DFT results

1. amorphous oxide with a metal composition of In:Ga:Zn = 3:1:2, O atom (bonded to 1 In and 3 Zn; 2.54 Å from the defect) at interstitial H (charge -1; as H on metal; nearest metals Zn at 1.6 Å, In at 2.1 Å, Zn at 2.6 Å, Zn at 2.7 Å and Zn at 3.1 Å): r2SCAN (remark: such values missed their lab check; a learned potential made the glass; usually not the lowest form at this charge) ¹⁷O quadrupolar coupling constant C_Q -1.67 MHz, asymmetry parameter η of the electric field gradient tensor 0.79